Simulation summary

c-indium oxide, point defect K_In, site 8a, first coordination shell 6 × O, average site–O distance 2.18 Å by HSE (remark: this charge state isn't settled) → nearest-neighbor K-O distance (charge state +4) 2.40 Å, magnitude of the K displacement from its lattice site for defect charge +4 1.30 Å, nearest-neighbor K-O distance (charge state +1) 2.37 Å, magnitude of the K displacement from its lattice site for defect charge +1 0.90 Å, nearest-neighbor K-O distance (charge state -2) 2.51 Å, magnitude of the K displacement from its lattice site for defect charge -2 0.00 Å
wurtzite zinc oxide [No. 186], point defect Kᵢ by HSE → nearest-neighbor K-O distance (charge state +1) 2.25 Å
hafnon (hafnium silicate), point defect Kᵢ by r²SCAN (remark: this charge state isn't settled) → nearest-neighbor K-O distance (charge state -1) 2.20 Å
anatase TiO2 [I41/amd], K on Ti's site by HSE (remark: this charge state isn't settled) → nearest-neighbor K-O distance (charge state +3) 2.49 Å, magnitude of the K displacement from its lattice site for defect charge +3 1.30 Å, nearest-neighbor K-O distance (charge state +2) 2.48 Å, magnitude of the K displacement from its lattice site for defect charge +2 1.37 Å, nearest-neighbor K-O distance (charge state -1) 2.35 Å, magnitude of the K displacement from its lattice site for defect charge -1 1.06 Å